* PuBr2Cl2 [Cmmm, No. 65]: r²SCAN+rVV10 band centre from the valence band top (filled shells, Cl 3p) -1.78 eV